Within TASK, interstitial Cl near the a-HfO₂/a-In₃GaZn₂O₈ interface (0.3 Å into the amorphous In3GaZn2O8 from interface 2, bonded to 1 O + 1 Zn at charge +1, bonded to 2 Hf + 1 Zn at charge -1) (remark: one site in one model; one charge is only metastable; the glass itself may hold the carrier; includes a wider rearrangement of the stack; the defect moves or rebonds away from this site; not converged with the cell's size; the same calculation in HSE06 missed its lab check) is found to have a transition level above valence band of amorphous In3GaZn2O8 (0/-1) of -0.19 eV.